When the reaction PCl2* → PCl* + Cl* (decomposition of an adsorbed fragment; the group's Cl moves to a surface Si atom that is two bonds from its site, and its P atom bonds to a surface Si atom that is two bonds from its site) at the two atoms of one dimer (Si-PCl2 and Si-Cl) on otherwise unpassivated Si(001)-(2×1) (lateral cell area of 2.36 nm²) is calculated with transition-state theory on HSE06-D3(BJ)//r2SCAN+rVV10 (remark: r2SCAN+rVV10 missed its lab check on barriers; a bare dimer is flat rather than buckled in some state), the log10 of k in 1/s for the activated step at a temperature of 400 °C is 9.5, the log10 of k in 1/s for the activated step at a temperature of 600 °C is 10.2, the log10 of k in 1/s for the activated step at a temperature of 800 °C is 10.7 and the log10 of k in 1/s for the activated step at a temperature of 1000 °C is 11.0.
We ran transition-state theory on HSE06-D3(BJ)//r2SCAN+rVV10 on the reaction O-H* + SiMe3(NEt2) → O-SiMe2(NEt2)* + CH4 (first ligand exchange) on OH-terminated α-cristobalite SiO2(101), 4.9 single SiOH/nm² (lateral cell area of 1.63 nm²) (remark: r2SCAN+rVV10 missed its lab check on barriers) and found that its log k (base 10, s⁻¹) referenced to the adsorbed state, T = 100 °C is -15.0, its log k (base 10, s⁻¹) referenced to the adsorbed state, T = 200 °C is -9.0, its log k (base 10, s⁻¹) referenced to the adsorbed state, T = 300 °C is -5.1 and its log k (base 10, s⁻¹) referenced to the adsorbed state, T = 400 °C is -2.4.
We ran transition-state theory on rev-vdW-DF2//r2SCAN+rVV10 on the reaction Si2H6(g) → Si2H5* + H* (dissociative adsorption) at the two atoms of one dimer (bare Si and bare Si) on clean 2×1-reconstructed Si(001) surface with one Ge atom at the nearest like surface site to which the reaction site is not bonded (lateral cell area of 2.36 nm²) (remark: r2SCAN+rVV10 missed its lab check on barriers) and found that its log k (base 10, s⁻¹) referenced to the adsorbed state, T = 800 °C is 10.3 and its log k (base 10, s⁻¹) referenced to the adsorbed state, T = 1000 °C is 10.5.
We ran transition-state theory on rev-vdW-DF2//r2SCAN+rVV10 on the reaction Sn (second layer) + Si (top layer) → Sn (top layer) + Si (second layer) (direct exchange between the top two layers; the two bonded atoms swap places directly, with no adatom or vacancy to help) on clean Si(001)-(2×1) under +3.0% biaxial strain (lateral cell area of 2.51 nm²) (remark: not checked against measurements) and found that its log10 of k in 1/s for the activated step at a temperature of 400 °C is 4.9, its log10 of k in 1/s for the activated step at a temperature of 600 °C is 6.8, its log10 of k in 1/s for the activated step at a temperature of 800 °C is 8.0 and its log10 of k in 1/s for the activated step at a temperature of 1000 °C is 8.8.
We ran transition-state theory on rev-vdW-DF2//r2SCAN+rVV10 on the reaction MoF6 → MoF5* + F* (dissociative adsorption) on m-HfO2(-111) (clean) (lateral cell area of 1.31 nm²) (remark: r2SCAN+rVV10 missed its lab check on barriers; a higher saddle may lie on the way; a lower path may exist; the saddle covers only a later part of the step) and found that its log10 of the rate constant in s⁻¹ from the start of the path at 100 °C is 1.2, its log10 of the rate constant in s⁻¹ from the start of the path at 200 °C is 3.4, its log10 of the rate constant in s⁻¹ from the start of the path at 300 °C is 4.9 and its log10 of the rate constant in s⁻¹ from the start of the path at 400 °C is 5.9.
We ran transition-state theory on r2SCAN+rVV10 on the reaction Cl* + H* → HCl(g) (recombinative desorption) at the two atoms of one dimer (Ge-Cl and Ge-H) on otherwise H-covered Ge(001)-2×1 under −3.0% in-plane strain (lateral cell area of 2.41 nm²) (remark: this method missed its lab check on barriers; the products lie above the transition state) and found that its log10 of k in 1/s for the activated step at a temperature of 300 °C is -2.2, its log10 of k in 1/s for the activated step at a temperature of 400 °C is 0.1 and its log10 of k in 1/s for the activated step at a temperature of 500 °C is 1.8.
We ran transition-state theory on rev-vdW-DF2//r2SCAN+rVV10 on the etch step *WI3 + *I → WI4(g) (the W is an adatom, and takes I from the terrace) on W(110) with a terrace I coverage of 3.5 nm⁻² (A = 1.13 nm² per surface cell) (remark: not checked against measurements; other bonds change too; the products lie above the transition state) and found that its log10 of the rate constant of the barrier-crossing step at 25 °C, with k in s⁻¹ is 7.4, its log10 of the rate constant of the barrier-crossing step at 250 °C, with k in s⁻¹ is 9.6 and its log10 of the rate constant of the barrier-crossing step at 600 °C, with k in s⁻¹ is 10.7.
We ran transition-state theory on HSE06-D3(BJ)//r2SCAN+rVV10 with a CCSD(T) cluster correction on the reaction Si2H6(g) → SiH3* + SiH3* (dissociative adsorption) at the two atoms of one dimer (bare Si and bare Si) on otherwise H-covered Si(001)-2×1, with one C atom just under the site (2.36 nm² cell) (remark: r2SCAN+rVV10 missed its lab check on barriers; a lower path may exist) and found that its log k (base 10, s⁻¹) referenced to the adsorbed state, T = 800 °C is 9.4 and its log k (base 10, s⁻¹) referenced to the adsorbed state, T = 1000 °C is 9.9.
When the etch step (*N)3SiF + HF(g) + H2O(g) → (*N)2SiF2 + *NH + H2O(g) (HF breaking the Si-N back bond, with H2O as the proton's relay) on amorphous Si3N4 with 4.3 × 10¹⁴ F/cm² and 4.3 × 10¹⁴ NH/cm² (central Si with r(Si–F) = 1.58 Å and r(Si–N) = 1.73, 1.77, 1.80 Å before reaction, scissile bond 1.77 Å, A_cell = 1.16 nm²) is calculated with transition-state theory on RPBE//r2SCAN+rVV10 (remark: r2SCAN+rVV10 missed its lab check on barriers; its edge-sharing tetrahedra may be unusually reactive; one patch of a glass that a learned potential made; one site of one small amorphous model; the surface is metastable, as it has a lower form), the decadic logarithm of the barrier-crossing rate constant in s⁻¹ from the adsorbed state at 25 °C is -10.3, the decadic logarithm of the barrier-crossing rate constant in s⁻¹ from the adsorbed state at 250 °C is -1.0 and the decadic logarithm of the barrier-crossing rate constant in s⁻¹ from the adsorbed state at 600 °C is 3.9.
We ran transition-state theory on rev-vdW-DF2//r2SCAN+rVV10 on the reaction O-H* + O-SiH3* → (O)2SiH2* + H2 (later ligand exchange; following O-H* + SiH3(NiPr2) → O-SiH3* + HNiPr2; the grafted Si is bonded to one O of the surface) on amorphous InGaZnO4 with 6.9 OH/nm² (lateral cell area of 1.16 nm²) (remark: r2SCAN+rVV10 missed its lab check on barriers; a higher saddle may lie on the way; may be largely strain; one patch of a glass that a learned potential made) and found that its log10 of k in 1/s for the activated step at a temperature of 100 °C is -3.4, its log10 of k in 1/s for the activated step at a temperature of 200 °C is -0.3, its log10 of k in 1/s for the activated step at a temperature of 300 °C is 1.7 and its log10 of k in 1/s for the activated step at a temperature of 400 °C is 3.1.
When the reaction MoO2Cl2 → MoOCl2* + O* (dissociative adsorption) on unpassivated Ir(111) surface (lateral cell area of 1.02 nm²) is calculated with transition-state theory on rev-vdW-DF2//r2SCAN+rVV10 (remark: r2SCAN+rVV10 missed its lab check on barriers; a lower path may exist), the log k (base 10, s⁻¹) referenced to the adsorbed state, T = 100 °C is 10.4, the log k (base 10, s⁻¹) referenced to the adsorbed state, T = 200 °C is 10.9, the log k (base 10, s⁻¹) referenced to the adsorbed state, T = 300 °C is 11.3 and the log k (base 10, s⁻¹) referenced to the adsorbed state, T = 400 °C is 11.5.
We ran transition-state theory on HSE06-D3(BJ)//r2SCAN+rVV10 on the reaction Al (adatom) + Ge (top layer) → Al (top layer) + Ge (adatom) (an adatom's exchange into the top layer) on clean Ge(001)-(2×1) surface (lateral cell area of 2.56 nm²) (remark: not checked against measurements) and found that its log10 of k in 1/s for the activated step at a temperature of 300 °C is 7.4, its log10 of k in 1/s for the activated step at a temperature of 400 °C is 8.2 and its log10 of k in 1/s for the activated step at a temperature of 500 °C is 8.8.